Computed values

Compound  Symmetry  Case  Functional  Mean nearest-neighbour distance [Å]  Cr-site bond length averaged over the 6 nearest neighbours [Å]
ZrCr₂N₃  P-3m1  on the lattice of ZrTi2N3  DFT (PBEsol)  2.117  2.116